Computed values

C5H4Br2OS2 (C2/c), under 3 GPa
functional: GW (G₀W₀@PBE)
calculated energy band gap: 3.74 eV

ordered LaAgZn0.5Cd0.5 (P-3m1)
functional: DFT (PBEsol)
calculated energy band gap: 0.00 eV